Calculated properties

Formula & Case & Theory & Remark & Result \\
\hline
amorphous HfO₂ film on amorphous In₂O₃ & In vacancy with added 3 H (charge +2; 3.5 Å into the amorphous In2O3 from the interface; nearest its centre are H at 1.0 Å, O at 1.5 Å and H at 1.6 Å) in a stack & PBEsol on HSE06 geometries & atoms' shifts narrowly missed their lab check; one small model of the interface; includes a wider rearrangement of the stack & defect-induced initial-state O 1s CLS of a single atom at 3.6 Å from the centre of the defect 0.03 eV; defect-induced initial-state O 1s CLS of a single atom at 4.0 Å from the centre of the defect 0.35 eV; defect-induced initial-state O 1s CLS of a single atom at 4.3 Å from the centre of the defect 0.07 eV; defect-induced initial-state In 3d CLS of a single atom at 4.5 Å from the centre of the defect 0.21 eV; defect-induced initial-state O 1s CLS of a single atom at 4.6 Å from the centre of the defect 0.01 eV; defect-induced initial-state In 3d CLS of a single atom at 4.8 Å from the centre of the defect -0.11 eV \\
SiO₂/GaN system (polar GaN orientations) & O vacancy (charge +2; 1.7 Å into the amorphous SiO2 from the interface at the N face (000-1) of GaN; nearest its centre are O at 0.8 Å, Si at 1.5 Å and Ga at 1.8 Å) in a stack & PBEsol on HSE06 geometries & atoms' shifts narrowly missed their lab check; one small model of the interface; atoms move off their sites & defect-induced initial-state O 1s CLS of a single atom at 0.8 Å from the centre of the defect 3.73 eV; defect-induced initial-state Si 2p CLS of a single atom at 1.5 Å from the centre of the defect 2.14 eV; defect-induced initial-state Ga 2p CLS of a single atom at 1.8 Å from the centre of the defect 2.63 eV; defect-induced initial-state O 1s CLS of a single atom at 2.2 Å from the centre of the defect 1.63 eV; defect-induced initial-state O 1s CLS of a single atom at 2.3 Å from the centre of the defect 2.90 eV; defect-induced initial-state Si 2p CLS of a single atom at 2.6 Å from the centre of the defect 2.01 eV \\
(001)-oriented monoclinic HfO₂ on amorphous SiO₂ & O vacancy (charge +2; 5.9 Å into the monoclinic HfO2 from the interface; nearest its centre are O at 2.1 Å, Hf at 2.3 Å and Hf at 2.3 Å) in a stack & PBEsol on HSE06 geometries & atoms' shifts narrowly missed their lab check; one small model of the interface & defect-induced initial-state O 1s CLS of a single atom at 2.1 Å from the centre of the defect 0.84 eV; defect-induced Hf 4f core-level binding energy shift (initial-state approximation, single atom at 2.3 Å from the defect centre, 3rd highest in value of 3 groups there) 0.43 eV; defect-induced Hf 4f core-level binding energy shift (initial-state approximation, single atom at 2.3 Å from the defect centre, 2nd highest in value of 3 groups there) 0.50 eV; initial-state Hf 4f core-level shift (CLS) in binding energy due to the defect for a single atom at 2.3 Å from its centre (highest in value of 3 inequivalent sites there) 0.56 eV; initial-state O 1s core-level shift (CLS) in binding energy due to the defect for a single atom at 2.5 Å from its centre (lower in value of 2 inequivalent sites there) 0.58 eV; change in O 1s binding energy on introducing the defect (initial-state model, single atom, higher in value of 2 kinds of site 2.5 Å from the defect centre) 0.71 eV \\
Hf₀.₅Zr₀.₅O₂/SiO₂ (IL)/Si(001) & O vacancy (charge +2; 2.8 Å into the amorphous Hf0.5Zr0.5O2 from the SiO2/Hf0.5Zr0.5O2 interface nearest the channel's lower face; nearest its centre are O at 0.2 Å, Zr at 2.1 Å and Hf at 2.2 Å) in a stack & PBEsol on HSE06 geometries & atoms' shifts narrowly missed their lab check; one small model of the interface; atoms move off their sites; the defect has rebonded away from its first site & defect-induced initial-state O 1s CLS of a single atom at 3.4 Å from the centre of the defect 0.31 eV; defect-induced initial-state O 1s CLS of a single atom at 3.6 Å from the centre of the defect 0.19 eV; defect-induced initial-state Hf 4f CLS of a single atom at 3.7 Å from the centre of the defect 0.08 eV; defect-induced initial-state O 1s CLS of a single atom at 3.9 Å from the centre of the defect 0.06 eV \\
amorphous HfO₂ film on amorphous InGa₃Zn₂O₈ & O vacancy with added 2 F (charge 0; 1.4 Å into the amorphous InGa3Zn2O8 from the interface; nearest its centre are F at 1.1 Å, F at 1.5 Å and Ga at 2.0 Å) in a stack & PBEsol on HSE06 geometries & atoms' shifts narrowly missed their lab check; one small model of the interface; includes a wider rearrangement of the stack & initial-state O 1s core-level shift (CLS) in binding energy due to the defect for a single atom at 3.4 Å from its centre (highest in value of 3 inequivalent sites there) 0.10 eV; defect-induced initial-state Zn 2p CLS of a single atom at 3.4 Å from the centre of the defect 0.19 eV; defect-induced initial-state O 1s CLS of a single atom at 3.6 Å from the centre of the defect 0.04 eV; defect-induced initial-state O 1s CLS of a single atom at 3.9 Å from the centre of the defect -0.17 eV; defect-induced initial-state O 1s CLS of a single atom at 4.0 Å from the centre of the defect -0.15 eV; defect-induced initial-state O 1s CLS of a single atom at 4.1 Å from the centre of the defect 0.03 eV \\